crystal & space group & theory & remark & ΔH_mix relative to RbCuMnTe2 (I-4m2) and RbCuMnS2 (I-4m2) [meV atom⁻¹] \\
\hline
Rb2Cu2Mn2TeS3 & C2 & DFT (LDA) & not the ground state; doubtful: it includes the strain energy of another functional's geometry & 23.04 \\
Rb2Cu2Mn2Te3S & C2 & DFT (LDA) & not the ground state; doubtful: it includes the strain energy of another functional's geometry & 17.85 \\